Computed values

## baddeleyite-type HfO2, Ca_Hf-Ta_Hf, charge -1, atom: Ca with 7 O at 2.20 to 2.40 Å, part of the defect
r²SCAN results
ground-state Bader charge of Ca: 1.57 e